Simulation summary

Calculations on the P-vacancy pair (P_Si–V_Si) in alpha-quartz silicon dioxide (charge -3, atom: P with 4 O at 1.46 to 1.60 Å, part of the defect) with r2SCAN ΔSCF (remark: such values missed their lab check, which had only other elements) yield a P 2p XPS shift due to final-state effects (referenced to phosphorus substituting for silicon in the +1 charge state) of -0.02 eV.